Simulation summary

Crystal  Space group  System  Functional  Remark  Result  experiment
PdCoFe₂(1 1 0)  P4/mmm  7.8 Å thin film  BLYP  -  WF 4.04 eV  -
Co₃Ti₃Ge₂Si  P3  neutral cobalt on the titanium site, 27 atoms/cell  r2SCAN+rVV10  doubtful: the average over energy may be far from the value at the Fermi level itself, and can even change the other way  electronic DOS in a window of about ±0.4 eV centered on the Fermi energy 0.697 states/eV per atom  -
InScN₂(1 1 0)  P4/mmm  9.2 Å thin film  DFT-HSE06  -  theoretical minimum direct band gap 1.394 eV  -
W₄Se₇S  R3m  nanosheet, 1-layer-thick film  PBE+D3(BJ)  -  hole effective mass m_h* harmonically averaged over directions 0.448 m_e  -
B1 ZrN(0 0 1)  -  11.4 Å thin film  DFT-PBEsol  -  electronic DOS in a window of about ±0.2 eV centered on the Fermi energy 0.340 states/eV per atom  -
YCl  -  nanosheet  DFT-r2SCAN  -  WF 4.60 eV  -
InAl3O6  R3  Sn substituting for In, 1 in 4  DFT-PBEsol  -  length of lattice vector a 4.981 Å; c-axis length 13.32 Å; average distance from the dopant site to its 6 nearest neighbors 2.219 Å; volumetric strain based on volume per atom 0.650 %  -
ZnO(1 1 0)  F4̄3m  6.5 Å thin film  DFT (LDA)  -  E_vac − E_CBM 5.09 eV  ZnO (P63mc): electron affinity 4.35 eV (approximate)